DFT results

Task: estimate the r2SCAN with independent particles and HSE06's gap, at 157 nm result for Li2SiO3 (C2/m) (gap: HSE06, wavelength: 157, thickness: 500).
Answer: n at 157 nm (for ħω < direct E_g) 1.91 and refractive-index anisotropy Δn at 157 nm (when below the direct energy gap) 0.023